Crystal; System; Theory; Remark; lg of the substrate-to-substrate uptake rate ratio, Mo(110) divided by Si3N4, T = 250 °C; lg of the substrate-to-substrate uptake rate ratio, Mo(110) divided by Si3N4, T = 400 °C; lg of the substrate-to-substrate uptake rate ratio, Mo(110) divided by Si3N4, T = 550 °C
bare Mo(110) versus amorphous Si3N4 with 4.3 NH2 and 4.3 NH per nm²; "initial uptake of MoOF4 after the inhibitor bis(dimethylamino)dimethylsilane (100 Pa; a layer with a one-molecule gap in each cell wherever it stays), precursor at 10 Pa"; transition-state theory on optB88-vdW//r2SCAN+rVV10 (no better than guessing on published processes); "r2SCAN+rVV10 missed its lab check on sticking probabilities; first steps on ideal surfaces, not a film's selectivity; one patch of a glass that a learned potential made; the slab has a lower form; this approach missed its lab check on selectivity; uptake on Mo(110) is rough"; 0.0; 0.0; 0.0